DFT results

Formula  Space group  System  Functional  Remark  Result
MoPt2-type Pt2W  -  substitutional Be on the Pt site, 1 in 18  HSE  -  substitution energy 1.14 eV
TaLaBa2O6  R-3  substitutional Bi on the Ba site, 1 in 6  GGA-PBEsol  -  calculated maximum gap around the Fermi energy 1.955 eV; calculated energy of the lowest unoccupied state relative to the highest occupied state 0.341 eV
Ni2Br3Cl  P1  -  r²SCAN  doubtful: it includes the strain energy of another functional's geometry  E_mix (ref. NiCl2 and NiBr2, both P21/c) 2.210 meV per atom
Cr2Mo (10-10)  P63/mmc  12.4 Å film  HSE  -  DOS near E_F (about ±0.2 eV) 0.729 states/eV per atom
Pd2Y3  R-3  substitutional Zr on the Y site (10-fold site), 1 in 18  r²SCAN+SOC  -  DOS near E_F (about ±0.4 eV) 0.959 states/eV per atom
Sn2Zn2PSb3  C2  substitutional In on the Zn site, 1 in 8  r²SCAN  doubtful  substitution energy 0.46 eV
In5Sn2  C2/m  (001) surface, 14.7 Å film  GGA-PBEsol  -  workfunction 4.06 eV
Ni2NdGe2 (100)  I4/mmm  4.1 Å film  GGA-PBEsol  -  surface energy γ 1.40 J/m2
AuPd2Hf2  -  film, in (001) orientation,, about 10 Å thick (on the ordered crystal's own axes), with Cu for the outermost Au  HSE  -  workfunction 4.07 eV
Ga2AgSc2 (100)  P4/mbm  13.4 Å film  r²SCAN  -  calculated band-gap energy 0.00 eV
A15 IrCr3  -  substitutional Cd on the Ir site, 1 in 8  HSE  -  DOS near E_F (about ±0.4 eV) 0.730 states/eV per atom
AlB2-type tantalum diboride  -  substitutional P on the B site, 1 in 16  GGA-PBEsol  -  DOS near E_F (about ±0.4 eV) 0.355 states/eV per atom
Cd2Ta2O7 (cadmium pyrotantalate)  C2/m  -  HSE06+BSE  -  median energy of optical transitions 8.095 eV
Al7Co3MoTa  P1  substitutional Si on the Al site (next to 10 Al, 1 Mo and 1 Ta), 1 in 21  optB88-vdW  doubtful: it includes the strain energy of another functional's geometry  substitution energy 0.32 eV
AlGa5N2As4  Cm  substitutional C on the N site (site 1 of 2), 1 in 6  MACE-MPA-0 (machine-learned potential)  -  substitution energy 1.62 eV
CuGe2As3  Imm2  (010) surface, 5.9 Å film  r²SCAN  -  average nearest-neighbor distance 2.440 angstrom; film thickness t from the outermost nuclear positions 4.453 angstrom; separation of the closest pair of atoms 2.431 angstrom